Relaxed structures from a DFT study of a free-standing (101) film of 8 cation layers cut from polar orthorhombic (Pca21) Hf0.5Zr0.5O2; polar axis c, Hf and Zr in alternate planes, with 1 × (O replaced by N on the positive face and O replaced by F on the negative face) per 37 Å² cell

They can include metastable forms, forms that only their symmetry keeps from distorting, and reference structures, such as a clean host or a free molecule. Many lattices were held, and may come from another functional. Learned potentials proposed many of the starting structures, and made any amorphous part.

A film (1 F, 8 Hf, 1 N, 30 O and 8 Zr atoms), relaxed in r2SCAN+rVV10:
48
Lattice="5.0387 0 0 0 7.3042 0 0 0 28.8" pbc="T T F"
O 4.527 2.99 7.024
O 2.073 2.065 7.146
O 2.397 5.675 7.105
Hf 1.408 0.164 7.488
Zr 1.05 4.043 7.516
O 5.036 5.932 7.652
Zr 3.611 2.172 8.652
N 2.661 0.184 9.016
O 0.252 1.04 8.963
O 2.424 3.912 9.038
Hf 3.598 5.648 9.012
O 4.97 3.905 9.444
Zr 1.332 0.321 10.686
O 4.699 6.427 10.721
O 2.754 2.106 10.764
Hf 1.384 3.699 10.941
O 2.32 5.586 10.883
O 0.335 2.027 11.606
Zr 3.709 5.741 12.472
O 2.333 0.207 12.573
O 0.35 4.597 12.575
Hf 3.681 1.837 12.704
O 2.727 3.721 12.709
O 4.726 0.105 13.404
Zr 1.339 3.837 14.324
O 4.685 2.703 14.401
O 2.718 5.653 14.391
O 2.318 1.819 14.502
Hf 1.35 7.259 14.545
O 0.334 5.518 15.235
Zr 3.691 1.967 16.118
O 2.345 3.764 16.165
O 0.383 0.808 16.262
Hf 3.695 5.357 16.323
O 2.776 7.265 16.365
O 4.696 3.595 17.013
Zr 1.405 0.109 17.982
O 2.635 1.977 18.019
O 2.24 5.372 18.091
O 4.754 6.113 18.112
Hf 1.219 3.494 18.29
O 0.319 1.583 18.93
Zr 3.54 5.443 19.629
O 2.805 0.07 19.811
O 4.907 3.945 19.791
Hf 3.7 2.069 19.946
O 2.451 3.697 20.028
F 4.107 1.683 21.776
